Al2 In1 (P-3m1) by GGA-PBE (remark: without LO-TO splitting) → ω_max(Γ) 251 1/cm